Computed values

beta-SiC, interstitial carbon (C_i), spin state with total moment 0 μB for defect charge +2 and 1 μB for defect charge +1 | DFT-HSE06 (remark: such barriers missed their lab check, and real ones can be far lower) | ΔEb for e⁻ capture (Marcus), initial charge state +2 0.16 eV | classical barrier for hole capture at charge state +1 (configuration-coordinate diagram) 0.14 eV | Eb (Marcus), hole capture, q = +1 0.11 eV
an O vacancy near the interface of SiO2 on relaxed Si0.25Ge0.75(001), 0.0 Å into the amorphous SiO2 from interface 1 | DFT-r2SCAN (remark: one site in one model; one charge is only metastable; the same calculation in HSE06 missed its lab check) | trap energy ET − EV for the 0/-1 transition, with respect to the Si0.25Ge0.75 valence band 3.03 eV | trap energy ET − EV for the 0/-2 transition, with respect to the Si0.25Ge0.75 valence band 1.94 eV | trap energy ET − EV for the -1/-2 transition, with respect to the Si0.25Ge0.75 valence band 0.86 eV
vapor-phase ligand metathesis of Co(CH2CHCH2)(CO)3 with SiCl4 giving CoCl(CO)3 and SiCl3CH2CHCH2 | ωB97X-D3(BJ) (ωB97X-V for some structures) | entropy of the singlet transition state for step 2 of 2 relative to the separated reactants at 298 K and 1 bar -163.3 J/(mol K) | zero-point correction to the barrier measured from the separated reactants for step 2 of 2 on the singlet pathway -3.8 kJ mol⁻¹
short-circuited Mo(110)/HfO2(001)/Mo(110) capacitor with a polar Pca2_1 film, film 10 cation planes thick, Mo (bcc) strained to fit the film, abrupt monodomain interfaces, cubic-fluorite reference for polarization, planes numbered starting from the interface P leaves | r2SCAN+rVV10 (remark: not checked against measurements) | out-of-plane polar cation–anion displacement in cation layer 2 0.28 Å | out-of-plane polar cation–anion displacement in cation layer 3 0.30 Å | out-of-plane polar cation–anion displacement in cation layer 4 0.30 Å | out-of-plane polar cation–anion displacement in cation layer 5 0.30 Å | out-of-plane polar cation–anion displacement in cation layer 6 0.30 Å | out-of-plane polar cation–anion displacement in cation layer 7 0.30 Å
cubic Y2O3 [Ia-3], Al on Y's site next to N on O's site, charge -1, C1 symmetry, atom: the defect's N, with 1 Al and 3 Y as neighbours | DFT-r2SCAN | largest eigenvalue of the on-site force-constant matrix (all other atoms held fixed) 16.3 eV/Å² | middle eigenvalue of the on-site force-constant matrix with all other atoms held fixed 10.2 eV/Å² | on-site IFC (softest axis, other atoms fixed) 9.01 eV/Å²
HfZrO4 [Pc], vacancy of O next to a vacancy of Zr, on the O site with 2 Hf + 2 Zr neighbours at a mean 2.19 Å, net spin 0 μB at charge +2 and 1 μB at charge +1, in a metastable form at charge +1 | DFT-r2SCAN | ΔQ (+2/+1) 6.64 amu^½ Å | largest shift in atomic position between the relaxed +2 and +1 charge states 1.08 Å
amorphous Ga-Zn oxide (Ga:Zn = 5:1), Ga atom (bonded to 4 O; 3.52 Å from the defect) at an O vacancy (charge 0; the missing O was bonded to 3 Ga; nearest metals Ga at 1.6 Å, Ga at 1.7 Å, Ga at 2.1 Å, Zn at 2.8 Å and Ga at 3.0 Å) | LAK on r2SCAN geometries (remark: such values missed their lab check; a learned potential made the glass) | C_Q(⁷¹Ga) -12.0 MHz
a-InGaZnO (In:Ga:Zn = 5:1:6), O atom (of those within 4 Å) whose 1s level changes most at interstitial H (charge -1) | r2SCAN ΔSCF (remark: not checked against measurements; a learned potential made the glass; some sites include a lasting rearrangement of the glass; most sites probably have a lower form) | 1σ spread of the O 1s core-level binding-energy shift over 28 sites 0.48 eV
rhombohedral LaAlO3, complex of a missing oxygen atom and hafnium incorporated on the aluminum sublattice (v_O–Hf_Al), ground-state configuration in each charge state | DFT-r2SCAN (remark: rough, as the host's stress is far from linear; not checked against measurements) | ΔV_rel (q = +1, EF = EV) 12.2 Å³ | charge-state +1 relaxation volume, Fermi level pinned to the conduction band edge 11.3 Å³ | slope of defect formation energy vs. (001) biaxial tensile strain, charge state +1, Fermi level at VBM -243 meV/% | minimum ∂E_form/∂ε over orientations, uniaxial tension along [100] with lateral relaxation, charge state +1, Fermi level at Ev -85 meV/% | max. dE_f/dε over orientations (uniaxial stress ∥ [100], tensile ε > 0, q = +1, EF = E_VBM) -37 meV/%
Ru(0001), with a quarter layer of O in hcp hollows (2×2), C atom (bonded to 2 H, C and Si) of intact adsorbed (3-aminopropyl)triethoxysilane, coverage 0.57 per nm² | r2SCAN ΔSCF on r2SCAN+rVV10 geometries (remark: not checked against measurements) | core-level C 1s binding-energy shift (relative to C bonded to 2 H, C and Si in gaseous APTES, after adding the adsorbate-free surface's work function) 0.55 eV | initial-state part of the C 1s shift (relative to C bonded to 2 H, C and Si in gaseous APTES, after adding the adsorbate-free surface's work function) 2.08 eV | final-state (screening) part of the C 1s shift (relative to C bonded to 2 H, C and Si in gaseous APTES, after adding the adsorbate-free surface's work function) -1.53 eV
amorphous In-Ga-Zn oxide (In:Ga:Zn = 3:1:2), O atom (bonded to 1 In and 2 Ga; 2.65 Å from the defect) at an O vacancy holding one H (charge -1; as H on metal; the missing O was bonded to 1 In and 2 Zn; nearest metals Zn at 1.8 Å, In at 1.9 Å, Zn at 1.9 Å, In at 3.1 Å and Ga at 3.5 Å) | DFT-r2SCAN (remark: such values missed their lab check; a learned potential made the glass; it may ionize in a larger cell; metals trap two of the electrons, and in HSE06 such forms are almost never as stable as charge +1) | ¹⁷O quadrupolar coupling constant C_Q 4.65 MHz | EFG tensor asymmetry 0.65
the reaction CoCp(CO)2* → Co(CO)2* + (Cp)* on Si-terminated CoSi2(111) precovered with 5.4 CH3 per nm², 1.49 nm² cell | harmonic transition-state theory on RPBE//rev-vdW-DF2 (remark: the surface itself rearranges; may be too fast, as any rise to the separated fragments isn't counted; DFT didn't follow the whole path; the reactant is unbound in this method, so this means little) | log10 of the forward rate constant in s⁻¹ at 200 °C 12.6 | log10 of the forward rate constant in s⁻¹ at 300 °C 12.9 | log10 of the forward rate constant in s⁻¹ at 400 °C 13.1
GaAlSb2 [P-4m2], Zn on Ga's site, an ordered alloy | DFT-HSE06 (remark: not checked against measurements) | highest thermodynamically stable charge state 0.00 e | lowest charge state that is stable -1 e
oxygen-vacancy–hydrogen complex near the interface of an amorphous HfO2 film on amorphous InGaZnO4, d_int = 0.8 Å (in a-InGaZnO4, from interface #1) | DFT-HSE06 (remark: one site in one model; the passivant doesn't stay bonded at the defect) | total spin magnetisation in charge state +2 1 μ_B | nearest-neighbour distance of the H atom (H–O), q = +2 0.977 Å | intrinsic atomic orbital (IAO) partial charge of H in charge state +2 0.37 e | largest atomic Hirshfeld spin population, on Ga, charge state +2 0.34 μ_B
corundum (Al2O3), complex of magnesium incorporated on the aluminum sublattice and calcium incorporated on the aluminum sublattice (Mg_Al–Ca_Al), charge -1, spin 1/2, about C1 symmetry, nucleus: Al with 6 O at 1.85 to 1.98 Å, 1.85 Å from the atom with the most spin | DFT-HSE06 (remark: the isotropic part lacks core polarization) | ²⁷Al isotropic hyperfine coupling constant -12.2 MHz | ²⁷Al dipolar hyperfine coupling b (A∥ = a_iso + 2b) 1.00 MHz
diffusion of nitrogen atoms through the body-centred cubic tantalum lattice | DFT-r2SCAN (remark: this method missed its lab check) | activation energy for diffusion (including any defect formation energy) 1.55 eV
3-atom rhenium cluster on the (0001) surface of titanium, best structure from the search, no reaction with the substrate | DFT-PBEsol (remark: the same calculation in r2SCAN+rVV10 missed its lab check; includes a change of the slab's own moment; the program warned about an electronic state; the slab's magnetism may be an artefact) | Eb/n relative to isolated adatoms (positive = attractive) 0.23 eV | binding energy of one atom to the rest of the adsorbed cluster, relative to an isolated adatom (positive if bound) 0.46 eV | formation energy per metal atom (reference: bulk metal) 1.09 eV | average binding energy per atom of the supported cluster, free-atom reference (positive = bound) 7.70 eV
wet-etch step in which OH⁻, with N(CH3)4⁺ present, breaks the Si-Si bond of Si(OH)2-Si on an edge of a ten-atom silicon cluster terminated by H (cluster model of the (100) Si face), in aqueous solution, 3 additional explicit water molecules, 1 M preassociated etchant, associative pathway | ωB97M-V/SMD//B3LYP-D4 (remark: this method missed its lab check) | ΔG(separated reactants → reactant complex) at 25 °C -24.9 kJ mol⁻¹ | free energy of the Si–O bond-forming transition state TS1 relative to the isolated reactants at 25 °C 31.4 kJ mol⁻¹ | Gibbs free energy of the first intermediate (adduct) relative to the separated reactants at 25 °C -6.8 kJ mol⁻¹ | ΔG(IM2) relative to isolated reactants (bond cleaved, new group on central atom, T = 25 °C) -48.7 kJ mol⁻¹ | ΔG(separated reactants → H-transfer TS3) at 25 °C -34.5 kJ mol⁻¹ | G_rel of the product complex (25 °C, reference: infinitely separated reactants) -109.0 kJ mol⁻¹
antipolar orthorhombic Hf0.5Zr0.5O2 (Pbca) with 6.25% of the cations replaced by Al and 3.12% of the anions by F, σ = 0, single SQS configuration, Hf15Zr15Al2O62F2 | HSE06 on r2SCAN+rVV10 geometries (remark: not checked against measurements) | calculated band gap (counting any defect levels) 5.50 eV
gaseous WF6(PMe3), name: hexafluoro(trimethylphosphine)tungsten | G0W0@ωB97X-D3(BJ)//ωB97X-D3(BJ) (remark: not checked against measurements) | BE of occupied level 13 (levels counted from the highest, degeneracies grouped) 15.5 eV | BE of occupied level 14 (levels counted from the highest, degeneracies grouped) 16.0 eV | BE of occupied level 15 (levels counted from the highest, degeneracies grouped) 16.2 eV | BE of occupied level 16 (levels counted from the highest, degeneracies grouped) 16.9 eV | BE of occupied level 17 (levels counted from the highest, degeneracies grouped) 17.0 eV | BE of occupied level 18 (levels counted from the highest, degeneracies grouped) 17.2 eV
H at an interstitial site in amorphous Ga-Zn oxide (Ga:Zn = 1:5 at. ratio), average of all samples | DD-PBE0 + transition-state theory with r2SCAN prefactors (remark: a learned potential made the glass; the activation energy is too high, to judge by measurements) | log10 D (cm²/s) at 100 °C, q = +1 -18.8 | log10 D (cm²/s) at 200 °C, q = +1 -15.0
reaction cyclo[C(CH3)CH(Si)CHCHCH]* → (MeCp)* + Si* on Sc/Si-terminated ScSi(010) (axes c < a < b) | r2SCAN+rVV10//rev-vdW-DF2 (remark: not checked against measurements) | reaction energy relative to isolated adsorbed species, without coadsorbate interactions -1.66 eV
fluorine transfer to the surface (TiF4* → TiF3* + F*) on Si-terminated C54-TiSi2(111) with an initial H adatom density of 17.6 nm⁻², simulation cell of 1.36 nm² in the surface plane | rev-vdW-DF2 (remark: the layer has a lower arrangement that the search missed; the surface itself rearranges; the layer rearranges into a higher form than its reference, and a lower one may exist; the search may have missed a lower arrangement of the layer; may include a further rebuilding of the surface) | Ti-F bond length in the transition state (breaking bond) 3.60 Å | magnitude of the TS imaginary frequency with the slab atoms held fixed 9 cm^-1 | net Bader charge on the adsorbate in the activated complex -0.57 e | zero-point energy contribution to the forward activation barrier 0.00 eV
Mg/Ti co-substituted wurtzite AlN with cation-site fractions of 8.33% Mg and 8.33% Ti, film orientation (0001), biaxial strain +2%, one Al40Mg4Ti4N48 SQS, switching path: uniform, via layered hexagonal | DFT (LDA) (remark: the same calculation in r2SCAN+rVV10 missed its lab check; real films switch at far lower fields) | forward-switching intrinsic Ec, from the steepest gradient of the energy–polarization path 17.5 MV/cm | Ec,int from the path's maximum slope, backward direction 16.5 MV/cm